Computed values

PBE0-D3(BJ) predicts that the gas-phase reaction [ZnBr2]2 → 2 ZnBr2 (remark: not checked against measurements) has a reaction enthalpy for dissociation at 298 K of 86.5 kJ mol⁻¹ and a reaction entropy ΔS$_r$ (298 K, 1 bar) of 135 J/(mol K).